Computed values

## near-interface O vacancy with 2 Y replacing 2 adjacent Hf, for monoclinic HfO<sub>2</sub>(001) on amorphous SiO<sub>2</sub>, 0.2 Å into the monoclinic HfO2 from interface 1
TASK results
remark: one site in one model; one charge is only metastable; the defect moves or rebonds away from this site; the same calculation in HSE06 missed its lab check
transition level above valence band of monoclinic HfO2 (+1/0): -0.84 eV
transition level above valence band of monoclinic HfO2 (0/-1): 6.87 eV